A surface N atom (bonded to 2 Si, and to Si of the adsorbate; 1.0 Å below the adsorbate-free surface's top heavy atom) beside the adsorbed product of the step N-H* + SiMe3(NMe2) → N-SiMe3* + HNMe2 on amorphous Si₃N₄ bearing 4.3 NH₂ groups and 4.3 NH groups per square nanometer (0.86 nm⁻² coverage) was studied in PBEsol ΔSCF on r2SCAN+rVV10 geometries (remark: its lab check passed, but had no case like this; one small patch, and a learned potential made the glass; the surface is metastable, as it has a lower form; the product may have lower forms), where its binding energy E_b of the nitrogen 1s level with respect to the vacuum level of the surface without adsorbates (calibrated to one measured line) equals 400.97 eV and its nitrogen 1s core-electron binding energy shift (ΔCEBE) from the same level in the substrate equals -0.20 eV.
Within HSE06 ΔSCF on r2SCAN+rVV10 geometries, an N atom (in C9H27N3Sn; bonded to 2 C and Sn) of reacted Sn(iPr)(NMe2)3 (turned into C9H27N3Sn (with H2 from the slab, on O)) on α-cristobalite SiO₂(101) slab with single (Q3) silanols at a coverage of 4.9 nm⁻² (0.61 nm⁻² coverage) (remark: its lab check passed, but had no case like this; other products may be lower) is found to have a binding energy E_b of the nitrogen 1s level with respect to the vacuum level of the surface without adsorbates (calibrated to one measured line) of 404.04 eV.